Calculated properties

Compound; Method; Remark; Surface reaction energy ΔE, each adsorbate in its own cell [eV]
Langmuir–Hinshelwood step cyclo[C(C(CH2)(CH3))CHCHC(CH3)CHCH](a) + O(a) → cyclo[C(C(CH)(CH3))CHCHC(CH3)CHCH](a) + OH(a) over Ru(10-11); RPBE//rev-vdW-DF2; not checked against measurements; 0.40
surface reaction MoO2Cl2* + B* ⟶ MoO2Cl* + BCl* on the Mo(111) slab; r2SCAN+rVV10//rev-vdW-DF2; this method puts whole depositions too far uphill; 0.21